Computed values

HSE06 hybrid DFT predicts that the TiAuAl(11-20) surface (P63/mmc, no. 194) (6.6 Å thin film) has a density of states within about 0.2 eV of the Fermi level of 0.743 states/eV per atom.
HSE12 gives the MnCoGa(1 0 0) surface (I4mm, no. 107) (7.4 Å thin film) a density of states within about 0.2 eV of the Fermi level of 0.227 states/eV per atom, a spin polarisation near the Fermi level of -8.84 % and a largest spin moment on one atom of 4.255 μB.
r2SCAN meta-GGA gives the FeRhNi2(1 0 0) surface (I4/mmm, no. 139) (3.6 Å thin film) a density of states within about 0.2 eV of the Fermi level of 1.034 states/eV per atom, a spin polarisation near the Fermi level of -64.91 % and a largest spin moment on one atom of 3.330 μB.
HSE06 hybrid DFT gives the (001) surface of Mn4CuS8 (F-43m) (4.6 Å film) (remark: not the ground state) a density of states within about 0.2 eV of the Fermi level of 0.276 states/eV per atom, a spin polarisation near the Fermi level of 100 % and a largest spin moment on one atom of 3.733 μB.
DFT (PBEsol) predicts that the Ho2PdZn(1 1 0) surface (P4/mmm, no. 123) (5.0 Å thin film) has a density of states within about 0.2 eV of the Fermi level of 2.401 states/eV per atom, a spin polarisation near the Fermi level of -69.32 % and a largest spin moment on one atom of 3.466 μB.
BEEF-vdW predicts that the AgCuSn(1 0 0) surface (I4/mmm, no. 139) (6.2 Å thin film) has a density of states within about 0.2 eV of the Fermi level of 0.423 states/eV per atom.
r2SCAN+rVV10 predicts that the Ru5Rh(0 0 1) surface (C2/m, no. 12) (8.5 Å thin film) has a density of states within about 0.2 eV of the Fermi level of 1.173 states/eV per atom.
r2SCAN meta-GGA gives the Mg6RhAg(1 0 0) surface (I4/mmm, no. 139) (6.8 Å thin film) (remark: doubtful) a density of states within about 0.2 eV of the Fermi level of 0.322 states/eV per atom.